DFT results

With DD-PBE0 on HSE06 geometries, we obtain for interstitial Mo in monoclinic HfO2 in P21/c (charge +3, spin 1/2, about C1 symmetry, nucleus: Mo with 7 O at 2.03 to 2.29 Å and 1 Hf at 2.50 Å, part of the defect and with the most spin) (remark: not checked against measurements; the sign means little, as η is near 1) a quadrupole coupling eQVzz/h of ⁹⁵Mo of -9.00 MHz.